Computed values

Formula	Space group	System	Method	Remark	Result
Ca2Cu3AlGe4	P-4m2	neutral Cu-on-Ge antisite (CuGe) (site 1 of 3), 30-atom host supercell, chemical potentials taken from the elemental phases	PET-OMat-S (machine-learned potential)	-	formation energy E_f 0.3 eV
In3PAs2	P21	Ge atom occupying an In lattice site (GeIn) (site 2 of 3), 1 of 12 replaced	vdW-DF2	doubtful: it includes the strain energy of another functional's geometry	substitution energy E_sub 0.9 eV